Computed values

Crystal; Space group; System; Method; Remark; Result
TaIrO4; Cmmm; -; RPBE; -; DOS within ~0.2 eV of E_F 0.241 states/eV per atom
WMo3O12; Pm; +1.5% biaxial strain in the (001) plane, other dimensions held; PBE0; -; theoretical direct gap E_g,dir 4.534 eV
In3Ga2As5; R3m; -; DFT-LDA; -; average volume per atom 25.5 A^3/atom
EuAg3; Fm-3m; -; DFT (PBEsol); doubtful; "DOS within ~0.2 eV of E_F 1.168 states/eV per atom; spin polarization near the Fermi level 70.55 %"